With BEEF-vdW on rev-vdW-DF2 geometries, we obtain for an ordered monolayer of the sulfonic acid C18H38O3S (R-SO3H → RSO3* + ½ H2, R = octadecyl) on Ag(111) (clean surface) (remark: this kind of calculation missed its lab check) a packing density with the lowest energy per molecule (out of 3.47, 3.97 and 4.63) of 3.47 molecules/nm².